First-principles data

LAK on r2SCAN geometries run on InGaZnO₄ in a low-density amorphous state at 5.24 g/cm³, O atom (bonded to 1 Ga and 2 Zn; 1.76 Å from the defect) at interstitial H (charge +1; as a hydroxyl; nearest metals Ga at 2.4 Å, Ga at 2.5 Å, Zn at 2.9 Å, Zn at 3.1 Å and Ga at 3.2 Å) (remark: such values missed their lab check; a learned potential made the glass) finished: oxygen-17 quadrupolar coupling C_Q = 3.09 MHz